Calculated properties

## VWMoGe₆ (100) surface (Fmm2, no. 42), film thickness 4.6 Å
DFT (PBEsol) results
surface energy: 1.71 J/m^2

## Ti₃Mo₂Co (101) surface (P4/mmm, no. 123), film thickness 11.6 Å
r2SCAN meta-GGA results
surface energy: 2.50 J/m^2

## SrNbIr (P4/nmm, no. 129)
PET-OMat-S (machine-learned potential) results
Voigt–Reuss–Hill shear modulus: 25.76 GPa
E_Hill: 66.76 GPa
C11: 141.0 GPa
C12: 70.85 GPa
C13: 36.74 GPa
C33: 41.26 GPa

## Sc₂Ni₆Si, slab model of the (0001) surface, slab thickness of about 11 Å, indexed in the ordered cell, Ni atoms nearest the surface replaced with Pd
HISS results
calculated E_gap: 0.00 eV

## CaCu₂S₂ (11-20) surface (P-3m1, no. 164), film thickness 7.7 Å
HSE06 hybrid DFT results
surface energy: 0.60 J/m^2

## Ta₂BSe₂, 2D form
r²SCAN+D3(BJ)-ATM results
density of states within about 0.4 eV of the Fermi energy: 0.309 states/eV per atom

## Ca3YAu4 (Im-3m), Na substituting for Ca, 1 in 12
r²SCAN+SOC results
ΔE_sub: 1.10 eV

## CaSc2Zn9 (C2/m), (100) surface, 4.3 Å film
SG4 results
density of states within about 0.2 eV of the Fermi energy: 0.933 states/eV per atom

## CuFe2S3 (Pnma), (010) surface, 4.8 Å film
HSE06 hybrid DFT results
remark: doubtful: it includes the strain energy of another functional's geometry
surface energy: 0.68 J/m^2

## Rb₅NaO₂Te (P4/mmm, no. 123), neutral tellurium-on-sodium antisite defect, cell size N_atoms = 36
HSE06 hybrid DFT results
calculated energy gap between occupied and unoccupied states: 1.063 eV
total spin magnetic moment of the cell: 1 μ_B
largest local spin magnetic moment μ_spin: 0.267 μ_B

## Pb₄Sn₂S₃Te₃ (P3m1, no. 156), lithium dopant on a tin site (next to 3 S and 3 Te), 1/6 substitution
r2SCAN meta-GGA results
lattice constant a: 4.341 Å
lattice parameter c: 21.67 Å
mean distance between the dopant and its 6 nearest neighbours: 2.983 Å
atomic volume change ΔΩ/Ω0: -1.098 %

## FeCoPd₆ (P4/mmm, no. 123)
DFT (PBEsol) results
density of states within about 0.4 eV of the Fermi energy: 1.225 states/eV per atom
spin polarization near EF: -54.07 %
largest local spin magnetic moment μ_spin: 3.207 μ_B

## Hf2VTe6 (P-1)
rVV10 results
density of states within about 0.4 eV of the Fermi energy: 0.515 states/eV per atom
spin polarization near EF: 52.70 %
largest local spin magnetic moment μ_spin: 1.642 μ_B

## Ti₂TaGe₂ (P4/mbm, no. 127)
r2SCAN meta-GGA results
lattice constant a: 6.800 Å
lattice parameter c: 3.463 Å
ρ_calc: 8.751 g/cm³
average distance from each atom to its closest neighbor: 2.572 Å
mean bond length at the Ti site for 6-fold coordination: 2.657 Å

## O1-NiO₂ (P-3m1, no. 164), chromium dopant on a nickel site, 1/9 substitution
r²SCAN+D3(BJ) results
total spin magnetic moment of the cell: 2 μ_B
largest local spin magnetic moment μ_spin: 1.738 μ_B

## InGaZnO₄ (R3m, no. 160), iridium dopant on a gallium site, 1/4 substitution
HLE16 results
remark: doubtful: differences from other cells or methods may come from unequal k-meshes, smearings or other settings
largest local spin magnetic moment μ_spin: 1.492 μ_B

## ZrIr₂ (001) surface (I4₁/amd, no. 141), film thickness 18.5 Å
r²SCAN+SOC results
density of states within about 0.2 eV of the Fermi energy: 0.736 states/eV per atom

## Rb₃KC₄O₄ (Amm2, no. 38)
HSE06 hybrid DFT results
remark: doubtful: the cell and its end members may not have kept one structure
excess enthalpy over a mechanical mixture of I4/mmm KCO and I4/mmm RbCO: 4.226 meV atom⁻¹

## Ca₂SnO₄ (Pbam, no. 55)
r2SCAN meta-GGA results
ΔEf: -2.76 eV/atom

## CrNi₅ (Amm2, no. 38)
DFT (PBEsol) results
calculated E_gap: 0.00 eV

## Ti₅Au₂Al (100) surface (I4/mmm, no. 139), film thickness 10.0 Å
r2SCAN meta-GGA results
surface energy: 1.85 J/m^2

## Ta (Im-3m), (311) surface, 6.4 Å film
vdW-DF2 results
remark: doubtful: it includes the strain energy of another functional's geometry
surface energy: 2.29 J/m^2
measured: Ta (Im-3m): mean surface energy = 2.5 J/m² (solid-vapor, at the melting point)

## Cu₂CdGeS₂Te₂ (Fmm2, no. 42), arsenic dopant on a sulfur site, 1/8 substitution
SevenNet-0 (machine-learned potential) results
ΔE_sub: 0.74 eV

## Cd₆HgTe₇ (R3m, no. 160), neutral cadmium vacancy (site 6 of 6), relative to the pure elements, supercell of 42 atoms
MACE-MPA-0+D3(BJ) (machine-learned potential) results
formation enthalpy: 1.50 eV

## Sr2SnO4 (Cmce), P substituting for Sn, 1 in 4
r2SCAN meta-GGA results
lattice constant a: 5.643 Å
b-axis lattice constant: 12.57 Å
lattice parameter c: 5.685 Å
mean distance between the dopant and its 6 nearest neighbours: 1.780 Å
atomic volume change ΔΩ/Ω0: -3.122 %

## NaCuC₂ (110) surface (P4/mmm, no. 123), film thickness 15.8 Å
DFT (PBEsol) results
surface energy: 0.19 J/m^2

## La3YO6 (R-3), Ti substituting for Y (site 1 of 2), 1 in 4
SCAN+rVV10 results
total spin magnetic moment of the cell: 1 μ_B
largest local spin magnetic moment μ_spin: 0.747 μ_B

## HfMnAu₄ (P4/mmm, no. 123), tungsten dopant on a hafnium site, 1/4 substitution
r2SCAN meta-GGA results
ΔE_sub: 3.35 eV

## Rh₃Ni (100) surface (I4/mmm, no. 139), film thickness 3.7 Å
HSE06 hybrid DFT results
remark: doubtful
workfunction: 4.58 eV

## InGaAl₃P₅ (Imm2, no. 44)
DFT-LDA results
calculated Eg^dir: 1.430 eV

## HfZr₃Ti₄Ge₄ (Amm2, no. 38)
r2SCAN meta-GGA results
ρ_calc: 7.190 g/cm³
average distance from each atom to its closest neighbor: 2.730 Å
lattice constant a: 5.378 Å
b-axis lattice constant: 5.378 Å
lattice parameter c: 14.92 Å
mean bond length at the Hf site for 5-fold coordination: 2.793 Å

## CdHg₂ZnS₄ (P3m1, no. 156)
optB88-vdW results
remark: doubtful: the gap is so narrow that the bands may be inverted
electron effective mass: 0.04 mₑ